| formula | space group | case | theory | remark | result |
|---|---|---|---|---|---|
| (0001) surface of α-Al2O3, hydroxylated with 15.3 bridging OH per nm² | - | reaction O-H* + SiMeCl3 → O-SiMeCl2* + HCl (first ligand exchange), 1.37 nm² supercell | r2SCAN+rVV10 | not checked against measurements | E_ads before reaction (negative = bound) -0.52 eV; reaction energy with reactants and products at infinite separation -0.31 eV; reaction energy ΔE at the best site sampled, with reactants and products at infinite separation -0.41 eV |
| (2×1) Si0.5Ge0.5(100) with one hydrogen atom chemisorbed on each atom of the surface dimers | - | etch step (*Ge)(*Si)GeH2 + H(g) → (*Si)GeH3 + *Ge• (H• breaking the Ge-Ge back bond; once the site has reacted with 1 H2), at a site with one Ge that starts bonded to H at 1.53, H at 1.54, Si at 2.39 and Ge at 2.43 Å, whose 2.43 Å bond breaks, 1.22 nm² cell | rev-vdW-DF2//r2SCAN+rVV10 | not checked against measurements; one random arrangement of the alloy | ΔE (separated reactants → product) -1.12 eV |
| amorphous InGaZnO4 of low density (5.53 g/cm³) | - | O atom (neighbours Ga at 1.83 Å (which has 4 O), Zn at 1.91 Å (4 O), Zn at 1.97 Å (4 O); 2.53 Å from the defect) at an O vacancy (charge 0; the missing O was bonded to 2 In and 2 Zn; nearest metals In at 1.6 Å, In at 1.9 Å, Zn at 2.4 Å, Zn at 3.1 Å and Ga at 3.6 Å), 1 eV broadening, energy scale calibrated to ZnO's measured peak | LAK with a full core hole on r2SCAN geometries | such values missed their lab check; a learned potential made the glass | X-ray absorption onset E_onset at the O K edge (0.25 Mb criterion) 531.60 eV; O K-edge absorption centroid position in the 528–548 eV window 538.22 eV; O K-edge XANES peak energy (peak 1 of 2) 534.5 eV; photon energy of O K-edge absorption peak 2 of 2 543.8 eV |
| cubic nickel disilicide (NiSi2) | Fm-3m | Ga replacing Ni (Ga_Ni) | PBEsol on r2SCAN geometries | not checked against measurements | heat of solution of gallium (references: bulk Ga and bulk Ni) 3.44 eV |
| the aqueous cleavage of the Si-N bond of Si(NH2)(OH)2-N(SiH3)2 (a cluster model of silicon nitride) by OH⁻ with N(CH3)4⁺ | - | 3 further explicit waters, etchant at 1 mol/L, its parts already together, associative path | r2SCAN-D4/SMD//B3LYP-D4 | this method missed its lab check; ωB97M-V's Si-N barriers are far below those from measured etch rates | maximum Gibbs energy rise from the reactants or any minimum to a later transition state at 25 °C 61.4 kJ mol⁻¹; log10(k_Eyring/s⁻¹) per bond at 25 °C with 1 mol/L pre-associated etchant 2.0 |
| α-quartz SiO2(0001), geminal silanol density 9.7 nm⁻², loaded with 5.6 nm⁻² HF | - | one impact of a neutral 25 eV Ar atom, θi = 0°, aimed at a spot 0.1 Å from the highest-lying Si atom, trajectory line 0.63 Å from O lying 3.1 Å above the top and 0.63 Å from H lying 2.6 Å above the top, T = 0 K, depth counted down from the host's highest atom, negative above it | r2SCAN molecular dynamics | the total energy wasn't well conserved; one trajectory, not a mean | substrate kinetic energy Ek at 53.3 fs 11.75 eV; substrate kinetic energy Ek at 121.3 fs 11.26 eV; substrate kinetic energy Ek at 207.9 fs 9.46 eV; substrate kinetic energy Ek at 294.7 fs 7.13 eV; substrate kinetic energy Ek at 412 fs 4.69 eV |
| perovskite BaTiO3 with 1 Bi for Ba and 1 Na for Ba in 8 formula units | - | lowest arrangement found, stress-free, space group P4mm, pseudocubic axes a ≤ b ≤ c | DFT-LDA | the same calculation in PBEsol on the r2SCAN+rVV10 structure missed its lab check; functionals give different space groups | optical dielectric constant along the a axis 6.43; bb component of the electronic dielectric tensor 6.43; optical permittivity ε∞ along c 5.82 |
| ordered Hf0.5Zr0.5O2 | P-1 | Fe replacing Zr (Fe_Zr), atomically ordered alloy | DD-RSH-CAM | this method missed its lab check on levels | ZPL (h⁺ capture at q = -2) 4.54 eV; relaxation energy for hole capture in charge state -2 1.09 eV; mean phonon energy of the q → q + 1 hole-capture transition with q = -2 72 meV; lower limit of the Huang-Rhys parameter for hole capture at q = -2 15.3; crossing-point barrier for nonradiative multiphonon hole capture by the center in charge state -2 2.72 eV; luminescence peak if a centre of charge -2 captures a hole radiatively 3.45 eV |
| H:Si(001)-2×1 | - | reaction CH3(g) + H* → CH4(g) (abstraction by a radical) at a surface Si atom, 2.36 nm² supercell | transition-state theory on HSE06-D3(BJ)//r2SCAN+rVV10 with a CCSD(T) cluster correction | r2SCAN+rVV10 missed its lab check on barriers | decadic logarithm of the rate of passage over the barrier (s⁻¹ per empty site) starting from gas at 1 Torr and 400 °C 3.6; decadic logarithm of the rate of passage over the barrier (s⁻¹ per empty site) starting from gas at 1 Torr and 600 °C 3.9; decadic logarithm of the rate of passage over the barrier (s⁻¹ per empty site) starting from gas at 1 Torr and 800 °C 4.1; decadic logarithm of the rate of passage over the barrier (s⁻¹ per empty site) starting from gas at 1 Torr and 1000 °C 4.3 |
| a-InGaO (In:Ga = 2:1) | - | O atom (bonded to 3 In and 1 Ga; 3.41 Å from the defect) at an O vacancy (charge 0; the missing O was bonded to 3 In; nearest metals In at 1.7 Å, In at 2.0 Å, In at 2.2 Å, In at 3.2 Å and In at 3.3 Å) | LAK on r2SCAN geometries | such values missed their lab check; a learned potential made the glass | ¹⁷O quadrupole coupling C_Q (eQV_zz/h) 2.05 MHz |
| a-InZnO (In:Zn = 5:1) | - | In atom (bonded to 5 O; 1.90 Å from the defect) at an O vacancy (charge +2; the missing O was bonded to 3 In; nearest metals In at 1.9 Å, In at 2.0 Å, In at 2.2 Å, In at 3.7 Å and In at 3.9 Å) | LAK on r2SCAN geometries | such values missed their lab check, which had only other elements; a learned potential made the glass | ¹¹⁵In nuclear quadrupole coupling constant (C_Q) -191 MHz |
| amorphous In-Zn oxide (In:Zn = 1:1) | - | O atom (neighbours Zn at 2.00 Å (which has 4 O), Zn at 2.06 Å (4 O), In at 2.24 Å (6 O), In at 2.29 Å (6 O)), defect-free, quenched sample 6, 1 eV broadening, energy scale calibrated to ZnO's measured peak | LAK with a full core hole on r2SCAN geometries | such values missed their lab check; a learned potential made the glass | X-ray absorption onset E_onset at the O K edge (0.25 Mb criterion) 531.67 eV; O K-edge absorption centroid position in the 528–548 eV window 538.10 eV; O K-edge XANES peak energy (peak 1 of 3) 533.7 eV; photon energy of O K-edge absorption peak 2 of 3 538.1 eV; hν at O K-edge XAS peak 3 of 3 542.6 eV |
| cubic cobalt disilicide (CoSi2) | Fm-3m | cleavage along a (111) plane doped with Cu at Co sites, fluorite prototype, 2.05 Cu/nm² or 1 per 4 primitive cells in the plane, uncharged cell, cleavage between planes with d = 1.53 Å, Si outermost on both fracture surfaces, Cu on the surface once the cleaved slab is relaxed | r2SCAN meta-GGA | - | Cu Bader charge -0.63 e; closest Cu-Si contact 2.347 Å; vertical position of Cu with respect to the outermost host atom (positive outward) -0.56 Å |
| c-BN | - | Cu dopant on a B site, charge state -1, 1 unpaired electron, free-carrier scattering neglected, defect concentration 1 × 10²⁰ cm⁻³ | r2SCAN + T-matrix and Boltzmann transport | this method missed its lab check on dopants that give free carriers; the defect's scattering is probably a little low; leaves out scattering by the defect's spin or reorientation; rough, as its electronic state depends on the k-points; the force constants are rough | κL (300 K, defect IFC perturbation only) 359 W m⁻¹ K⁻¹ |
| SiH3N(CH3)2* on N(CH3)2-precovered Ni-terminated δ-Ni2Si(100) (cell axes ordered b < a < c, 3.8 N(CH3)2 per nm²) | - | surface cell area 1.05 nm² | r2SCAN+rVV10//rev-vdW-DF2 | the same calculation in rev-vdW-DF2 missed its lab check on clean surfaces; the surface itself rearranges; the layer rearranges into a higher form than its reference, and a lower one may exist | E_ads (negative if bound) -1.77 eV |
| reaction Ru(cymene)(chd)* + O* → Ru(cyclo[CH2CHCHCHCHCH])(cymene)* + OH* on Ru(0001) precovered with 7.5 O per nm² | - | 1.59 nm² cell, chd: 1,3-cyclohexadiene, cymene: p-cymene | rev-vdW-DF2 | this method missed its lab check on clean surfaces' barriers; it binds differently on the clean surface; the clean surface's cell may differ in width | transition-state energy relative to that on the clean surface, both referenced to the gas phase 0.01 eV |
| a 4-atom Nb cluster on bare Ge(100), with buckled dimers (p(2×2)) | - | unreacted with the surface | rev-vdW-DF2 | the same calculation in r2SCAN+rVV10 missed its lab check; an atom lies within the surface; may include a change of the surface itself; the flat form isn't level | total energy difference, heaped or upright configuration minus flat-lying configuration 0.92 eV |
| GaAl7N8 | Cm | Gd on Al's site, an ordered alloy, on the 2a site with 4 N neighbours at a mean 1.90 Å | r2SCAN meta-GGA | - | number of unpaired non-4f electrons (q = +1) 1; number of unpaired non-4f electrons (q = 0) 0.0 |
| beta-silicon nitride | - | K replacing Si (K_Si) | HSE06 hybrid DFT | a further charge may be stable | upper limit of the stable charge-state range 1 e; lowest stable defect charge state -3 e |
| amorphous indium gallium zinc oxide with an atomic ratio of In:Ga:Zn = 3:1:1 | - | O atom (bonded to 2 In and 2 Zn; 2.41 Å from the defect) at interstitial H (charge -1; as a hydroxyl; nearest metals Zn at 2.4 Å, Zn at 2.7 Å, In at 2.7 Å, In at 2.9 Å and In at 2.9 Å) | HSE06 on r2SCAN geometries | such values missed their lab check; a learned potential made the glass; metals trap two of the electrons, and in HSE06 such forms are almost never as stable as charge +1; includes a lasting rearrangement of the glass | ¹⁷O quadrupole coupling C_Q (eQV_zz/h) 2.71 MHz |
| amorphous Ga-Zn oxide (Ga:Zn = 1:5) | - | O atom (bonded to 4 Zn; 3.30 Å from the defect) at an O vacancy holding two H (charge 0; as two H on metals; the missing O was bonded to 4 Zn; nearest metals Zn at 2.0 Å, Zn at 2.1 Å, Zn at 2.4 Å, Zn at 2.8 Å and Zn at 2.9 Å) | LAK on r2SCAN geometries | such values missed their lab check; a learned potential made the glass; includes a lasting rearrangement of the glass | ¹⁷O quadrupole coupling C_Q (eQV_zz/h) 1.89 MHz |
| a-GaZnO (Ga:Zn = 5:1) | - | O atom (bonded to 2 Ga and 1 Zn at 1.81 to 1.96 Å), quenched structure 6, no defects | HSE06 on r2SCAN geometries | such values missed their lab check; a learned potential made the glass | ¹⁷O quadrupole coupling C_Q (eQV_zz/h) 5.38 MHz |
| cubic RuTi intermetallic | Pm-3m | Ca replacing Ru (Ca_Ru) | r2SCAN meta-GGA | - | Ca Bader charge 1.03 e; Ca magnetic moment 0 μ_B; V_rel 10.9 Å3; closest Ca-Ti contact 2.76 Å; closest Ca-Ru contact 3.08 Å |
| Si3Ge (P-4m2) with O on 6.25% of the Ge sites (7.5×10²⁰ cm⁻³) | - | ordered alloy, periodic array of neutral dopants, at the undoped r2SCAN lattice, site symmetry mm2 | r2SCAN meta-GGA | not checked against measurements | average distance from O to its nearest neighbors 2.388 Å; smallest first-neighbour distance around oxygen 1.688 Å; longest bond distance from O to its first coordination shell 3.087 Å; O offset from the regular lattice position 1.11 Å; average distance from the original host atom to its nearest neighbors before substitution 2.396 Å; mean stress-free linear lattice strain -0.327 % |